With r2SCAN, we obtain for Sc2Sn (space group P4/nmm, No. 129) a V/N of 24 Å^3/atom.